First-principles data

1. Ag (111)/Cs₂PtC₂ (10-10): r2SCAN+rVV10 (remark: this method failed a lab check: work of separation) work of separation 0.419 J/m²
2. Y₄C₅ (100)/SiSe₂ (110): r2SCAN+rVV10 (remark: this method failed a lab check: work of separation) work of separation 1.06 J/m²
3. Fm-3m KH(100) on R3m GeTe(11-20): r2SCAN+rVV10 work of separation 0.350 J/m², shortest distance across 1.61 Å, interface dipole -1.37 eV
4. tetragonal PbTiO₃ (100)/BAs (110): r2SCAN+rVV10 work of separation 0.794 J/m², shortest distance across 1.40 Å, interface dipole -0.920 eV
5. Fd-3m Si(100) on F-43m GaSb(100): r2SCAN+rVV10 work of separation 1.61 J/m², shortest distance across 2.38 Å, interface dipole 0.530 eV
6. Mg(0001) on YF3(010) (β-YF3 structure): r2SCAN+rVV10 (remark: this method failed a lab check: a work of adhesion's change between two substrates) work of separation 0.280 J/m², work of adhesion (at most twice the metal's surface energy) 0.278 J/m², contact angle 126 degrees
7. Cc Cu2GeS3(010) on Fm-3m PoO2(110): r2SCAN+rVV10 work of separation 1.24 J/m², shortest distance across 1.80 Å, interface dipole 2.17 eV
8. Sc(0001) on Ta2C(0001) (anti-CdI2 structure): r2SCAN+rVV10 work of separation 3.95 J/m², work of adhesion (at most twice the metal's surface energy) 3.00 J/m², contact angle 0 degrees, spacing 2.56 Å
9. P63mc ZnS(0001)A [4H polytype] on P63mc MgTe(10-10): r2SCAN+rVV10 work of separation 0.625 J/m², shortest distance across 2.39 Å, interface dipole -0.0427 eV
10. PtSi (100)/NiMnSb (111), coincidence cell 2: r2SCAN+rVV10 work of separation 3.59 J/m², shortest distance across 2.17 Å, contact potential 0.959 eV
11. Al (110)/NbAu₂ (11-20), coincidence cell 2: r2SCAN+rVV10 work of separation 2.91 J/m², shortest distance across 2.55 Å, contact potential -1.04 eV
12. Rh (111)/Sc₂C (0001): r2SCAN+rVV10 work of separation 4.68 J/m², shortest distance across 2.46 Å, contact potential 0.917 eV
13. FeSn₂ (110)/Ti₂GaN (0001): r2SCAN+rVV10 work of separation 3.47 J/m², shortest distance across 2.65 Å, contact potential -0.291 eV
14. Sn (110)/Pr (0001), coincidence cell 2: r2SCAN+rVV10 work of separation 2.27 J/m², shortest distance across 3.08 Å, contact potential 1.22 eV
15. Zr₃GeO₈ (001)/ferroelectric orthorhombic ZrO₂ (100): r2SCAN+rVV10 work of separation 3.30 J/m², shortest distance across 2.12 Å, interface dipole -0.207 eV
16. RuO₂ (110)/CaTi₂O₄ (001): r2SCAN+rVV10 work of separation 2.42 J/m², shortest distance across 2.17 Å, contact potential 2.81 eV